First-principles data

La2In3Al2 (C2/m) by DFT (r2SCAN) -> plasma frequency ωp 3.37 eV, Fermi-surface rms average of vF 5.48 ×10⁵ m/s, ρλ 25.4 ×10⁻¹⁶ Ω m², lowest Drude plasma frequency 2.31 eV, Drude plasma energy (maximum over directions) 3.79 eV, electrical resistivity times electron mean free path (ρ·λ) for transport along the best axis 19.8 ×10⁻¹⁶ Ω m²
Al2Ca2Mg (Immm) by DFT (r2SCAN) -> worst-axis ρ0λ 29.5 ×10⁻¹⁶ Ω m²
KO8P3 (P-3) by DFT (r2SCAN) -> volume per atom 12 Å3/atom
N5Pr4Sm (I4) by hybrid DFT (HSE06) (remark: 4f levels left out) -> computed Eg (direct) 0.70 eV
AuPd2 (I4/mmm) by DFT (r2SCAN) -> E_form -0.1 eV/atom
CaCuLaS3 (Pnma) by DFT (r2SCAN) -> CBM effective mass 1.20 m_0
silver aluminum disulfide (R-3m) by DFT (r2SCAN) -> computed dE_g^dir/d ln V 0.79 eV, bulk modulus (K) 72.9 GPa
Au2MgSr (Pnma) by DFT (r2SCAN) -> L* value 83, a* 2, CIELAB b* 7, C*ab 7
barium yttrium niobate (I4/m) by DFT (r2SCAN) -> mass per unit volume 6.08 g/cm^3 [measured: Ba2YNbO6 (Fm-3m): density 6.11 g/cm³]
Sr2MnN2 (C2/m) by DFT (r2SCAN) -> slope of ln(magnetic moment) vs. ln(volume) 1.01, bulk modulus (K) 65.2 GPa
C19H17NS2 (P-1) by r2SCAN+rVV10 shifted to the HSE06 gap -> long-wavelength refractive index 1.84, high-frequency dielectric constant 3.38, 589 nm refractive index 1.89, long-wavelength birefringence 0.052, birefringence (λ = 589 nm) 0.061, Abbe no. 20
F5Pd2Tl (Imma) by DFT (r2SCAN) -> density-of-states mass of conduction electrons 1.8 m_0, effective density of states in the conduction band at 300 K 6e+19 cm⁻³, separation between the lowest conduction band and the next one of the same spin 0.14 eV, hole effective mass 1.3 m_0, mdh* 3.7 m_0, valence-band effective DOS at 300 K 1.8e+20 cm⁻³